DFT results

In in place of one Ni atom 4.0 Å below the Ni/Si-terminated NiSi(111) surface, axes b < a < c | rev-vdW-DF2 (remark: metastable, as a structure with a displaced host atom lies over 1 eV lower) | height of In above the clean surface's top atoms -3.84 Å | displacement of In from the lattice site 0.14 Å | distance from In to the nearest Si 2.55 Å | distance from In to the nearest Ni 2.65 Å | Bader charge of In 0.28 e | largest displacement of a host atom 0.37 Å
Rh(110) slab with a single In-for-Rh substitution at 1.2 Å depth | rev-vdW-DF2 | height of In above the clean surface's top atoms -0.97 Å | displacement of In from the lattice site 0.23 Å | distance from In to the nearest Rh 2.68 Å | Bader charge of In 0.70 e | largest displacement of a host atom 0.17 Å
In substituting for one Si atom at a depth of 3.1 Å in Si-terminated PtSi(011), shortest axis b, longest axis c | rev-vdW-DF2 | height of In above the clean surface's top atoms -2.90 Å | displacement of In from the lattice site 0.17 Å | distance from In to the nearest Pt 2.60 Å | distance from In to the nearest Si 2.98 Å | Bader charge of In 0.83 e | largest displacement of a host atom 0.37 Å
In substituting for one Al atom at a depth of 1.1 Å in Al-terminated Al3Ta(110) | rev-vdW-DF2 | height of In above the clean surface's top atoms -0.75 Å | displacement of In from the lattice site 0.31 Å | distance from In to the nearest Al 2.74 Å | distance from In to the nearest Ta 2.80 Å | Bader charge of In -0.68 e | largest displacement of a host atom 0.11 Å
In substituting for one Al atom at a depth of 4.1 Å in Al/Co-terminated CoAl(110) | rev-vdW-DF2 | height of In above the clean surface's top atoms -4.08 Å | displacement of In from the lattice site 0.04 Å | distance from In to the nearest Co 2.52 Å | distance from In to the nearest Al 2.87 Å | Bader charge of In 0.16 e | largest displacement of a host atom 0.13 Å
CoSi2(111) slab with one In atom substituted at the Co site 0.7 Å below its Si-terminated surface, off-site relaxation of In | rev-vdW-DF2 | height of In above the clean surface's top atoms 1.42 Å | displacement of In from the lattice site 2.10 Å | distance from In to the nearest Si 2.70 Å | Bader charge of In 0.35 e | largest displacement of a host atom 0.14 Å
stepped Ru(10-15) with one top-plane Ru atom replaced by In | rev-vdW-DF2 | height of In above the clean surface's top atoms 0.43 Å | displacement of In from the lattice site 0.44 Å | distance from In to the nearest Ru 2.81 Å | Bader charge of In 0.32 e | largest displacement of a host atom 0.09 Å
In substituting for one Si atom at a depth of 2.7 Å in Si-terminated IrSi(011), shortest axis b, longest axis c | rev-vdW-DF2 | height of In above the clean surface's top atoms -2.45 Å | displacement of In from the lattice site 0.23 Å | distance from In to the nearest Ir 2.61 Å | distance from In to the nearest Si 2.92 Å | Bader charge of In 0.80 e | largest displacement of a host atom 0.49 Å